Simulation summary

formula	space group	system	method	remark	result	expt.
corundum-type indium(III) sulfide	-	+1.8% [11$\bar{2}$0]/[1$\bar{1}$00] shear strain	LDA	-	computed bandgap 0.2 eV	unstrained In2S3 (I41/amd): band gap = 1.96 eV
WRuCo$_{4}$	F$\bar{4}$3m, No. 216	-	HSE06	doubtful: it includes the strain energy of another functional's geometry	E$_{form}$ 0.1 eV per atom	-
Al$_{2}$SeSCl$_{2}$	Pm, No. 6	uniaxial strain ε = -2.4% along [010]	MN12-SX	-	computed bandgap 4.7 eV	-
PF$_{3}$ (phosphorus trifluoride)	Ama2, No. 40	+1.5% biaxial (100) strain at constant perpendicular cell length	HSE06+D3	-	effective mass of electrons 1.78 m0	-